Simulation summary

Crystal	Space group	System	Method	Remark	Result
α-quartz silicon dioxide	P3221	zirconium on the silicon site (ZrSi), charge -1, spin 1/2, about C2 symmetry, nucleus: O with 1 Si at 1.58 Å and 1 Zr at 2.02 Å, 2.02 Å from the atom with the most spin, mean of 2 alike	r²SCAN on HSE06 geometries	a lower, rearranged state exists	¹⁷O quadrupolar coupling constant C_Q -2.36 MHz; spin-up minus spin-down electron count in the atom's Voronoi cell 0.048 electrons
near-surface N out-diffusion in Al(111)	-	2.0 at./nm² of N, subsurface-to-surface migration between the most stable sites, starting depth up to 2.15 Å	r²SCAN+rVV10 + harmonic transition-state theory on rescaled rev-vdW-DF2 geometries and vibrations	a lower route may have been missed	log10 k (k in s⁻¹) at 200 °C 1.3; log10 k (k in s⁻¹) at 300 °C 3.4; log10 k (k in s⁻¹) at 400 °C 4.8
transition-state structure for N diffusing into RuAl(100) (Al termination)	-	weakest-bound N_ads of 7 per cell (9.8 atoms nm⁻²), between its minimum-energy sites on the surface and in the first 2.15 Å below, coadsorbates staying on the surface	rev-vdW-DF2	-	lower frequency of the two N modes orthogonal to the reaction coordinate in a rigid host 290 cm^-1; wavenumber ν̃ of the higher of two localised N modes across the path in a static lattice 920 cm^-1
free-standing ZrO2 slab (parent phase: polar orthorhombic Pca21, orientation: (111), cation layers: 10)	-	polar axis [001], adsorbed species: OH⁻ (positive face) and H⁺ (negative face), 1 each per 46 Å²	r²SCAN+rVV10	not checked against measurements	average metal–oxygen bond distance for O bonded to 2 cations at the positively poled surface 2.03 Å; average net atomic charge (Bader) of oxygen with 2 cation neighbors at the polarization's positive face -1.28 e; average metal–oxygen bond distance for O bonded to 3 cations at the positively poled surface 2.19 Å; average net atomic charge (Bader) of oxygen with 3 cation neighbors at the polarization's positive face -1.33 e; average metal–oxygen bond distance for O bonded to 4 cations at the positively poled surface 2.20 Å; average net atomic charge (Bader) of oxygen with 4 cation neighbors at the polarization's positive face -1.35 e